First-principles data

Formula & Method & Remark & Result \\
\hline
gas-phase reaction WOBr → WO + Br & rev-vdW-DF2//PBE0-D3(BJ) & not checked against measurements; spin-orbit coupling is treated only roughly; a ground state's spin is unsure & 298 K enthalpy of reaction 373.5 kJ/mol \\
gas-phase reaction GeCl3(NEt2) → GeHCl3 + EtN=CHMe & ωB97M(2)//PBE0-D3(BJ) & not checked against measurements & molar enthalpy of reaction, Δ_rH_m, at 298 K 100.2 kJ/mol \\